Simulation summary

| crystal | case | theory | remark | result |
|---|---|---|---|---|
| the reaction H2* → 2 H* on Ir(211) precovered with 2.2 acac per nm² | 1.82 nm² cell, acac: acetylacetonate | harmonic transition-state theory on RPBE//rev-vdW-DF2 | the saddle is mainly another motion than the bond's breaking | common logarithm of the rate constant of the back reaction in s⁻¹ per site, at 300 °C and unit coverages 5.4; log10 of the reactive sticking probability at 300 °C, assuming no blocking by the layer -4.6 |
| the reaction SiH3Cl* → SiH2Cl* + H* on Ni-terminated δ-Ni2Si(100) (axes b < a < c) precovered with 5.7 CO per nm² | 1.05 nm² cell | harmonic transition-state theory on RPBE//rev-vdW-DF2 | the layer rearranges into a higher form than its reference, and a lower one may exist | common logarithm of the rate constant of the back reaction in s⁻¹ per site, at 300 °C and unit coverages 13.1; log10 of the reactive sticking probability at 300 °C, assuming no blocking by the layer -0.5 |
| reaction Ru(cod)(CO)3* + O* → Ru(cyclo[CCH2CH2CHCHCH2CH2CH])(CO)3* + OH* on Ru(0001) | cod: 1,5-cyclooctadiene | harmonic transition-state theory on rev-vdW-DF2 | this method missed its lab check on barriers; a ligand is bound by another atom than usual; an adsorbate's ring lies on the surface, and has nearly left its metal; only an estimate, as no saddle converged | common logarithm of the rate constant of the back reaction in s⁻¹ per site, at 300 °C and unit coverages -1.8 |
| HCO(ads) → CH(ads) + O(ads) on Al/Cu-terminated θ-CuAl2(101) | - | harmonic transition-state theory on rev-vdW-DF2 | this method missed its lab check on barriers | common logarithm of the rate constant of the back reaction in s⁻¹ per site, at 300 °C and unit coverages -1.4 |
| splitting of SiH3CH3* into CH3* and SiH3* on the silicon-terminated (10-12) face of NbSi2 already carrying 16.9 adsorbed niobium atoms per square nanometer | 1.53 nm² surface supercell | harmonic transition-state theory on r2SCAN+rVV10//rev-vdW-DF2 | the same calculation in rev-vdW-DF2 missed its lab check on clean surfaces' barriers; the surface itself rearranges; the layer rearranges into a lower form than its reference; an adsorbed state may be short-lived; the layer is metastable; only an estimate, as no saddle converged; may be too fast, as any rise to the separated fragments isn't counted | common logarithm of the rate constant of the back reaction in s⁻¹ per site, at 300 °C and unit coverages 4.8 |
| reaction HI* → H* + I* on Ru/Si-terminated CsCl-type RuSi(110) precovered with 5.1 I per nm² | 0.97 nm² surface supercell | harmonic transition-state theory on RPBE//rev-vdW-DF2 | the layer rearranges into a higher form than its reference, and a lower one may exist | common logarithm of the rate constant of the back reaction in s⁻¹ per site, at 300 °C and unit coverages 9.3 |
| the reaction Al(CH3CH(CH2)CH3)2(iPr-amd)* → Al(CH3CH(CH2)CH3)(iPr-amd)* + CH3CH(CH2)CH3* on Al-terminated Ni2Al3(10-11) | iPr-amd: N,N'-diisopropylacetamidinate | harmonic transition-state theory on RPBE//rev-vdW-DF2 | - | common logarithm of the rate constant of the back reaction in s⁻¹ per site, at 300 °C and unit coverages -6.5; log10 of the probability of reaction per surface impingement from the gas at 300 °C -24.3 |
| Si2H6* → SiH3SiH2* + H* on Ni/Si-terminated NiSi(111) with 0.6 iPr-dad per nm² | 1.54 nm² cell, iPr-dad: 1,4-diisopropyl-1,4-diazabutadiene | harmonic transition-state theory on optB88-vdW//rev-vdW-DF2 | the same calculation in rev-vdW-DF2 missed its lab check on clean surfaces' barriers | common logarithm of the rate constant of the back reaction in s⁻¹ per site, at 300 °C and unit coverages -0.4; log10 of the reactive sticking probability at 300 °C, assuming no blocking by the layer -0.8 |